Simulation summary

Q: What does PBEsol on HSE06 geometries give for a Cl substitutional on N (Cl_N) in aluminum nitride (charge -1, spin 1/2, about Cs symmetry, nucleus: Cl with 4 Al at 2.10 to 2.36 Å, part of the defect, 2.31 Å from the atom with the most spin) (remark: the sign means little, as η is near 1)?
A: The ³⁵Cl quadrupole coupling constant is -1.77 MHz.